crystal & symmetry & case & method & remark & result \\
\hline
orthorhombic Nb$_{4}$V$_{2}$Si$_{5}$ & Ibam & unit cell chosen so that c < a < b & DFT (r2SCAN) & - & unit-cell edge length a 7.861 Å; b 16.396 Å; c lattice constant 4.984 Å \\
wurtzite gallium nitride & P6$_{3}$mc & Ru in an interstitial position, charge +2, atom: Ga with 4 N at 1.82 to 2.09 Å and 1 Ru at 2.30 Å, 2.3 Å from the defect & HSE06 ΔSCF on r²SCAN geometries & such values missed their lab check, which had only other elements & Ga 2p XPS chemical shift relative to the defect-free host 1.42 eV \\
cubic indium phosphide & F-43m & slip by 1/2[1-10] on the (111) plane, shuffle-set slip, ε$_{zz}$ = +3% (z along the slip-plane normal), with the work term for the corresponding constant stress & DFT (r2SCAN) & not checked against measurements & unstable stacking fault energy γ$_{usf}$ with in-plane relaxation also allowed 943 mJ/m²; normalized displacement at the GSFE curve maximum, with sideways relaxation also allowed 0.5 \\
alpha-alumina & R-3c & defect pair of an O vacancy and Al-site C, charge 0, spin 1/2, about C1 symmetry, nucleus: O with 4 Al at 1.80 to 2.03 Å, 2.41 Å from the atom with the most spin & hybrid DFT (HSE06) & this charge is never the stable one & ¹⁷O isotropic hyperfine coupling constant -16.3 MHz; ¹⁷O dipolar hyperfine coupling T (A∥ = a$_{iso}$ + 2T) -6.43 MHz; e²qQ/h for ¹⁷O 2.72 MHz; asymmetry parameter of the electric-field-gradient (EFG) tensor 0.56; local spin population from Voronoi analysis 0.039 electrons; net s-electron spin within the atom's projector augmented-wave sphere 0.002 electrons \\
the reaction CH3C(CH2)CH2* + O* → CH3C(CH)CH2* + OH* on Mo(321) & - & - & r²SCAN+rVV10//rev-vdW-DF2 & the same calculation in rev-vdW-DF2 missed its lab check & ΔE‡ from the separately adsorbed reactants 1.40 eV \\
bare monoclinic ZrO2(-111) & - & C atom (in C3H9Si; bonded to 3 H and Si; one of 3 alike) of reacted SiHMe3 (split into C3H9Si (on O) and H (on Zr)), coverage 0.75 per nm² & r²SCAN on r²SCAN+rVV10 geometries & other products may be lower & atoms-in-molecules (AIM) charge on C in the ground state -0.79 e; Bader charge of C with the core hole (hole charge included) -1.41 e; adsorbate's uptake of Bader electrons in response to core ionisation (overstates the charge transfer) 0.12; range of initial-state C 1s core-level shifts among like atoms (max − min) 0.31 eV \\
bare Ru(0001) versus methylated amorphous SiO$_{2}$ (a model of SiOCH), with 2.8 Si-CH$_{3}$ and 1.4 OH per nm² & - & initial uptake of bis(ethylcyclopentadienyl)ruthenium after the inhibitor butanoic acid (100 Pa; a layer with a one-molecule gap in each cell wherever it stays, which leaves SiOCH with none), precursor gas at 10 Pa & transition-state theory on rev-vdW-DF2//r²SCAN+rVV10 (no better than guessing on published processes) & this method missed its lab check on sticking probabilities; first steps on ideal surfaces, not a film's selectivity; one patch of a glass that a learned potential made; the limits are for a further step that takes 1 s or no time; the slab may have a lower form; this approach missed its lab check on selectivity; uptake on Ru(0001) is rough; uptake on SiOCH may be too high & lower bound on log10(r$_{uptake}$ on Ru(0001) / r$_{uptake}$ on SiOCH) at 150 °C -7.8; upper bound on log10 of the uptake-rate ratio, Ru(0001) to SiOCH, at 150 °C -4.8 \\
polar orthorhombic (Pca21) ZrO2 with Al on 6.25% of the cation sites and compensating vacancies on 1.56% of the O sites & - & stress-free, one quasi-random Zr30Al2O63 cell, uniform polarization reversal with the polar and spacer layers swapping roles & DFT (r2SCAN) & not checked against measurements & activation barrier for ferroelectric switching 24.7 meV per formula unit; energy of the switched state referenced to the as-built state, dopants staying on the same sites 21.4 meV per formula unit; c-axis spontaneous polarization, half the polarization change on switching 36.8 μC/cm² \\
amorphous oxide with a metal composition of In:Ga:Zn = 10:1:1 & - & O atom (neighbours Zn at 1.95 Å (which has 4 O), In at 2.13 Å (4 O), In at 2.17 Å (5 O), In at 2.29 Å (5 O); 2.46 Å from the defect) at an O vacancy holding one H (charge +1; as H on metal; the missing O was bonded to 3 In; nearest metals In at 1.8 Å, In at 2.2 Å, In at 2.3 Å, In at 3.2 Å and In at 3.6 Å) & HSE06 on r²SCAN geometries & such values missed their lab check; a learned potential made the glass & ¹⁷O quadrupole coupling C_Q (eQV_zz/h) 2.16 MHz; EFG tensor asymmetry 0.17 \\
HF adsorbed on amorphous Si3N4 with 4.3 NH2 and 4.3 NH per nm² & - & coverage 0.86 per nm², intact & r²SCAN+rVV10 & not checked against measurements; one small patch, and a learned potential made the glass; the surface is metastable, as it has a lower form & adsorption energy (negative if bound) -1.00 eV \\
amorphous In-Ga-Zn oxide (In:Ga:Zn = 4:2:3) & - & Zn atom (neighbours O at 1.92, 2.01, 2.05, 2.12 and 2.32 Å; nearest metal Zn at 3.03 Å; 2.64 Å from the defect) at interstitial H (charge +1; as a hydroxyl; nearest metals Zn at 2.3 Å, Zn at 2.6 Å, Zn at 2.7 Å, In at 2.8 Å and In at 2.8 Å) & LAK on r²SCAN geometries & such values missed their lab check; a learned potential made the glass & nuclear quadrupole coupling constant C_Q of ⁶⁷Zn 41.8 MHz; EFG tensor asymmetry 0.46 \\
gas-phase dissociation Sn(CH2SiMe3)Cl3⁻ → SnCl3 + CH2SiMe3⁻ & - & - & ωB97M-V//ωB97X-D3(BJ) & not checked against measurements & dissociation energy D_0 3.93 eV \\